crystal  system  theory  remark  result
single Rh atom on S-deficient freestanding monolayer 1H-WS<sub>2</sub>, one S atom removed from the top surface  transition-state structure for through-plane migration across the sheet  r2SCAN+rVV10  -  out-of-plane position relative to the sheet center plane -0.05 Å; electrons lost by Rh according to Bader charge analysis -0.33 e; Hirshfeld spin population of Rh, N↑ − N↓ 0.25 Bohr magnetons; net magnetic moment (spin) 1 Bohr magnetons; d<sub>min</sub>(Rh–W) 2.24 Å; d<sub>min</sub>(Rh–S) 2.33 Å
single Fe atom on free-standing ML h-BN with an N-rich 5-7 tilt grain boundary (N-N bonds, misorientation 21.8°)  binding site reached from above the sheet  r2SCAN+rVV10  this method missed its lab check  out-of-plane position relative to the sheet center plane 2.14 Å
Nb/1T-PtSe<sub>2</sub> monolayer with one upper-face Se monovacancy (one Nb atom, no substrate)  landing site for approach from below  r2SCAN+rVV10  this method missed its lab check  out-of-plane position relative to the sheet center plane -2.25 Å
V/1T-ZrS<sub>2</sub> monolayer with one upper-face S monovacancy (one V atom, no substrate)  binding site reached from above the sheet  r2SCAN+rVV10  this method missed its lab check  out-of-plane position relative to the sheet center plane 2.22 Å